tetragonal ordered PtSe0.25S0.75 (space group No. 121) by DFT (LDA) (remark: doubtful: the cell and its end members may not have kept one structure) -> energy of mixing from PtS and PtSe in the P42/mmc structure 16.22 meV/atom